Computed values

Hf2Ni4ZnAl (space group P-3m1), Sn substituting for Al, 1 in 4 by MS1 -> DOS within ~0.4 eV of EF 0.574 states/eV per atom